According to HSE06+D3, orthorhombic Cd(NH₃)₂Br₂ in Cmm2 has a formation enthalpy of -0.62 eV per atom. As measured, Cd(NH3)2Br2 (phase not stated) has a formation enthalpy of -131.5 kcal/mol, or -0.5184 eV/atom (298 K).